Calculated properties

monoclinic (P21/c) Hf0.25Zr0.75O2 with Y on 12.5% of the cation sites and compensating vacancies on 3.12% of the O sites, stress-free, one quasi-random Zr21Hf7Y4O62 cell / GGA-PBEsol / orientationally averaged static dielectric constant, clamped cell: 19.6 / smallest principal value of ε_r^S (static): 16.9 / second-largest principal static permittivity at constant strain: 20.0 / largest principal static dielectric constant at fixed strain: 21.8
the reaction Ru(C2H5)Cp(CO)2* → Ru(cyclo[CCHCHCHCH])(C2H5)(CO)2* + H* on Ru(0001) precovered with 10.1 O per nm², 1.59 nm² cell / harmonic transition-state theory on RPBE//rev-vdW-DF2 (remark: may be too fast, as any rise to the separated fragments isn't counted; the reactant is unbound in this method, so this means little) / 200 °C forward rate constant, log10(k/s⁻¹): 13.0 / 300 °C forward rate constant, log10(k/s⁻¹): 13.1 / 400 °C forward rate constant, log10(k/s⁻¹): 13.1